Calculated properties

Crystal & System & Theory & Remark & E_TS relative to the gas-phase reactant [eV] \\
\hline
cleavage reaction N2H4(a) → 2 NH2(a) on the CH2CHCH2-covered Ru(0001) facet (2.9 CH2CHCH2 per square nanometre) & 1.02 nm² surface supercell & RPBE//rev-vdW-DF2 & any barrier to entering the layer is left out & 0.49 \\
surface reaction HCOOH(ads) → CHOH(ads) + O(ads) on Cp-covered Rh(111) (1.9 Cp nm⁻²) & 1.57 nm² surface supercell & RPBE//rev-vdW-DF2 & any barrier to entering the layer is left out & 1.27 \\